DFT results

formula & system & method & remark & result \\
\hline
pristine Cu(111) & reaction Si(nBu)(OH)3 → Si(nBu)(OH)2* + OH* (Si(nBu)(OH)3 = butyltrihydroxysilane), in-plane cell area 0.88 nm² & r2SCAN+rVV10 & this method missed its lab check on barriers & ETS − E(separated reactants) 0.16 eV \\
isolated neutral S–Ga atom pair & lowest state found, head-on (180° c.m. scattering), c.m. energies & scalar-relativistic Hartree-Fock & not checked against measurements & closest-approach distance at 1 eV 1.667 Å; closest-approach distance at 3 eV 1.588 Å; closest-approach distance at 10 eV 1.426 Å; closest-approach distance at 30 eV 1.210 Å; closest-approach distance at 100 eV 0.928 Å; closest-approach distance at 300 eV 0.703 Å \\